First-principles data

When an arsenic-on-phosphorus substitution in LaOPTi (#129) (1-in-8 replacement) is calculated with r2SCAN meta-GGA, the lattice constant a is 4.106 Å, the lattice constant c is 9.008 Å, the mean distance from the doped site to its 4 nearest neighbours is 2.576 Å and the change in volume per atom is 0.546 %. When a phosphorus-on-sulfur substitution (site 5 of 6) in Cd₂S₃Zn (#8) (1-in-18 replacement) is calculated with r2SCAN meta-GGA, the lattice constant a is 15.07 Å, the lattice constant b is 4.036 Å, the lattice constant c is 9.573 Å, the mean distance from the doped site to its 4 nearest neighbours is 2.414 Å and the change in volume per atom is 0.106 %. When Ba2TiSnO6 (Fm-3m) is calculated with DFT (PBEsol), the lattice constant a is 8.104 Å. When an aluminum-on-germanium substitution in B₂BaGeO₆ (#148) (1-in-7 replacement) is calculated with r2SCAN meta-GGA, the lattice constant a is 4.876 Å, the lattice constant c is 17.05 Å, the mean distance from the doped site to its 6 nearest neighbours is 1.889 Å and the change in volume per atom is -0.269 %.